Computed values

At the PBEsol level, ordered In₀.₅Al₀.₅YN₂ in #156 (-1% biaxial strain in the (0001) plane) shows a strain normal to the (0001) plane of 1.306 %.

At the PBEsol level, AlZnScO₄ in #160 (-1% biaxial strain in the (0001) plane) shows a strain normal to the (0001) plane of 0.858 %.

According to PBE, Ge2BiSb3Te8 in R3m (-0.5% biaxial strain in the (0001) plane) has a strain normal to the (0001) plane of 0.533 %.

At the PBE level, rhombohedral FeBiO₃ (+0.5% biaxial strain in the (0001) plane) shows a strain normal to the (0001) plane of -0.361 %.

According to PBEsol, ordered ZnS₀.₂Se₀.₈ in #160 (-0.5% biaxial strain in the (0001) plane) has a strain normal to the (0001) plane of 0.316 %.

At the PBEsol level, ordered Ge₀.₅SiSn₀.₅C in #156 (+1.2% biaxial strain in the (0001) plane) shows a strain normal to the (0001) plane of -0.478 %.

At the PBE level, PbNi3SnS2 in R-3m (-1.2% biaxial strain in the (0001) plane) shows a strain normal to the (0001) plane of 1.509 %.

According to PBE+D3(BJ), CdI2-type HfSe₂ (+0.8% biaxial strain in the (0001) plane) has a strain normal to the (0001) plane of -0.312 %.

At the PBE+D3(BJ) level, epsilon-InSe in P-6m2 (-0.8% biaxial strain in the (0001) plane) shows a strain normal to the (0001) plane of 0.625 %.

At the PBE+D3(BJ) level, SnSSe in #156 (+1.6% biaxial strain in the (0001) plane) shows a strain normal to the (0001) plane of -1.395 %.

At the PBEsol level, YAlO₃ in #156 (+2% biaxial strain in the (0001) plane) shows a strain normal to the (0001) plane of -3.281 %.

According to r²SCAN+rVV10, hexagonal BN (-1.5% biaxial strain in the (0001) plane) has a strain normal to the (0001) plane of -0.331 %.

According to PBE+D3(BJ), Sn₂ReMoS₈ in #156 (+3% biaxial strain in the (0001) plane) has a strain normal to the (0001) plane of -1.197 %.

At the PBE+D3(BJ) level, 1T-HfS₂ (+1.5% biaxial strain in the (0001) plane) shows a strain normal to the (0001) plane of -0.587 %.

At the PBE level, LiNbO2 in P63/mmc (+0.5% biaxial strain in the (0001) plane) shows a strain normal to the (0001) plane of -0.160 %.

According to PBE+D3(BJ), CdI2-type MgBr₂ in #164 (-0.5% biaxial strain in the (0001) plane) has a strain normal to the (0001) plane of 0.296 %.